First-principles data

reaction MoO2(acac)* → MoO(acac)* + O* on Mo(110), acac: acetylacetonate; harmonic transition-state theory on optB88-vdW//rev-vdW-DF2 (remark: the same calculation in rev-vdW-DF2 missed its lab check on barriers; the barrier may be too low, as DFT didn't follow the whole path); log10 of the forward rate constant in s⁻¹ at 200 °C 11.5; log10 of the forward rate constant in s⁻¹ at 300 °C 11.8; log10 of the forward rate constant in s⁻¹ at 400 °C 12.0; log10 kb (s⁻¹ per site, unit coverages) at 300 °C 2.7